DFT results

r2SCAN ΔSCF run on amorphous SiO2 between Ru(0001) electrodes with 1.1 more O per nm², Si atom (bonded to 3 O at 1.61 to 1.67 Å and 1 Si at 2.51 Å; 1.2 Å from the defect's centre; 3.5 Å into the amorphous SiO2 from the electrode's outer plane) at an O vacancy (3.8 Å into the amorphous SiO2 from the electrode's outer plane) in a stack (remark: atoms' shifts narrowly missed their lab check; one small model of the interface; the oxide's binding energies are probably too high) finished: core-level Si 2p binding energy (from the Fermi level, calibrated to one measured line) = 102.00 eV